Calculated properties

cubic PbSe(111) deposited on orthorhombic Ag5SbS4(010); r2SCAN+rVV10 with HSE06 band edges (remark: this method missed its lab check); conduction band lineup (PbSe measured from Ag5SbS4) 0.20 eV